Compound & Symmetry & System & Method & Remark & Largest long-lived d-shell local moment in the paramagnetic state [Bohr magnetons] & Maximum equal-time d-shell moment [Bohr magnetons] \\
\hline
YNiF5 & C2/c & (110) surface, 10.1 Å film & PBEsol+DMFT & not the ground state & 1.935 & 1.952 \\